Calculated properties

## polar Pca2₁ phase of Hf₀.₅Zr₀.₅O₂ with 12.5 cat.% Y and 6.25 cat.% Mo, zero stress, single Hf₁₃Zr₁₃Y₄Mo₂O₆₄ SQS, homogeneous polarization switching via Pbcm, O ions crossing the cation planes
HSE06 on r2SCAN+rVV10 geometries results
remark: not checked against measurements
polarisation switching barrier: 199.7 meV per formula unit

## polar orthorhombic (Pca21) HfO2 with uncompensated vacancies on 1.56% of the O sites, (001) film at 0% biaxial strain, Hf32O63 cell, uniform polarization reversal with oxygen crossing the cation planes, through Pbcm
r2SCAN+rVV10 results
remark: not checked against measurements
polarisation switching barrier: 160.3 meV per formula unit
total energy change on polarization reversal with the dopant configuration frozen: 0.0 meV per formula unit
½ΔP on switching, c-axis component: 67.5 μC/cm²

## wurtzite Al0.67Sc0.33N with As on 2.08% of the anion sites, stress-free, one quasi-random Al32Sc16N47As cell, uniform polarization reversal through the layered hexagonal structure
LDA results
remark: not checked against measurements
polarisation switching barrier: 85.1 meV per formula unit
total energy change on polarization reversal with the dopant configuration frozen: 13.1 meV per formula unit
½ΔP on switching, c-axis component: 105.6 μC/cm²

## (Ca, Ti)-codoped w-AlN with Ca on 16.7% and Ti on 16.7% of cation sites, (0001) film, -2% biaxial strain, Al₃₂Ca₈Ti₈N₄₈ SQS cell, homogeneous polarization switching via the h-BN-like structure
r2SCAN+rVV10 results
remark: not checked against measurements
polarisation switching barrier: 479.7 meV per formula unit
total energy change on polarization reversal with the dopant configuration frozen: -6.0 meV per formula unit
½ΔP on switching, c-axis component: 129.1 μC/cm²

## barium-doped HfO₂ in the polar Pca2_1 phase, Ba on 6.25% of cation sites with compensating V_O on 3.12% of O sites, (111) epitaxial film, biaxial strain of -2%, alloy modelled by one Hf₃₀Ba₂O₆₂ SQS, spatially uniform switching by oxygen transit through the metal planes, via Pbcm
HSE06 on r2SCAN+rVV10 geometries results
remark: not checked against measurements
polarisation switching barrier: 136.2 meV per formula unit

## (Li, Sc)-codoped w-ZnO with Li on 8.33% and Sc on 8.33% of cation sites, no applied stress, one quasirandom Zn₄₀Li₄Sc₄O₄₈ supercell, single-domain homogeneous reversal by way of the h-BN-type structure
PBEsol results
remark: not checked against measurements
polarisation switching barrier: 62.3 meV per formula unit
total energy change on polarization reversal with the dopant configuration frozen: -0.2 meV per formula unit
½ΔP on switching, c-axis component: 78.0 μC/cm²

## lanthanum-doped ZrO₂ in the polar Pca2_1 phase, La on 6.25% of cation sites with compensating V_O on 1.56% of O sites, biaxially strained (+1%) (001) film, single Zr₃₀La₂O₆₃ SQS, coherent polarization reversal by exchange of the polar and nonpolar spacer layers
HSE06 on r2SCAN+rVV10 geometries results
remark: not checked against measurements
polarisation switching barrier: 26.2 meV per formula unit

## polar orthorhombic (Pca21) HfO2 with Si on 6.25% of the cation sites and Ti on 6.25% of the cation sites, stress-free, one quasi-random Hf28Si2Ti2O64 cell, uniform polarization reversal with oxygen crossing the cation planes, through Pbcm
PBEsol results
remark: not checked against measurements; the polar phase is strongly distorted
polarisation switching barrier: 164.0 meV per formula unit
total energy change on polarization reversal with the dopant configuration frozen: 2.5 meV per formula unit
½ΔP on switching, c-axis component: 88.5 μC/cm²

## (Zn, Sn)-codoped w-AlN with Zn on 8.33% and Sn on 8.33% of cation sites, stress-free, one Al₄₀Zn₄Sn₄N₄₈ SQS, most favourable unconstrained ferroelectric reversal path identified in a cell of 48 f.u.
LDA results
remark: not checked against measurements
polarisation switching barrier: 94.4 meV per formula unit

## (Sr, Ge)-codoped w-GaN with Sr on 4.17% and Ge on 4.17% of cation sites, stress-free, one Ga₄₄Sr₂Ge₂N₄₈ SQS, most favourable unconstrained ferroelectric reversal path identified in a cell of 48 f.u.
LDA results
remark: not checked against measurements
polarisation switching barrier: 108.6 meV per formula unit

## wurtzite AlN with Sr on 12.5% of the cation sites and Si on 12.5% of the cation sites, stress-free, one quasi-random Al36Sr6Si6N48 cell, lowest unconstrained path found for polarization reversal in 48 formula units
HSE06 on r2SCAN+rVV10 geometries results
remark: not checked against measurements
polarisation switching barrier: 56.0 meV per formula unit

## wurtzite AlN with Y on 33.3% of the cation sites, (0001) film at 0% biaxial strain, one quasi-random Al32Y16N48 cell, lowest unconstrained path found for polarization reversal in 48 formula units
r2SCAN results
remark: not checked against measurements
polarisation switching barrier: 23.8 meV per formula unit